Ru(0001) with one fcc-bound H atom per top-layer Ru atom, surface Ru atom (bonded to 3 H and 9 Ru, and to N of the adsorbate; 0.1 Å above the adsorbate-free surface's top heavy atom) beside intact adsorbed BuNH2, coverage 0.99 × 10¹⁴ cm⁻²; PBEsol ΔSCF on r2SCAN+rVV10 geometries (remark: its lab check passed, but had no case like this); core-level Ru 3d5/2 binding energy (from the Fermi level, calibrated to one measured line) 279.96 eV; core-level Ru 3d5/2 binding-energy shift (relative to the substrate's own line) -0.03 eV